Calculated properties

According to PBEsol, CdZn2Te3 in Cc (under biaxial strain of +1.5% in the (001) plane) (remark: doubtful) has a mean electronic relative permittivity of 9.206 and a long-wavelength refractive index (mean over directions) of 3.034.
At the r²SCAN level, KZn2AlS4 in I-42m shows a mean electronic relative permittivity of 4.848, a long-wavelength refractive index (mean over directions) of 2.202 and a birefringence (extraordinary less ordinary index) of -0.159.
At the AK13 level, TiPd2O6 in P-31m (remark: doubtful) shows a mean electronic relative permittivity of 12.56 and a long-wavelength refractive index (mean over directions) of 3.544.
At the r2SCAN+D3(BJ) level, ordered Mg0.6Zn0.4Te in I-4m2 (uniaxially strained by +1.5% along [001]) shows a mean electronic relative permittivity of 5.974, a long-wavelength refractive index (mean over directions) of 2.444 and a birefringence (extraordinary less ordinary index) of -0.025.
According to r2SCAN+D3(BJ), La6MoO12 in R-3 has a mean electronic relative permittivity of 4.581, a long-wavelength refractive index (mean over directions) of 2.140 and a birefringence (extraordinary less ordinary index) of -0.070.
At the PBEsol level, AlIn2GaS2Se4 in P1 (remark: doubtful) shows a mean electronic relative permittivity of 7.155 and a long-wavelength refractive index (mean over directions) of 2.675.
According to r2SCAN+D3(BJ), K2GeBr4 in C2/m (under biaxial strain of +1% in the (001) plane) has a mean electronic relative permittivity of 3.689 and a long-wavelength refractive index (mean over directions) of 1.921.
At the PBEsol level, YAlIn2N4 in P-42m (remark: doubtful) shows a mean electronic relative permittivity of 7.031 and a long-wavelength refractive index (mean over directions) of 2.652.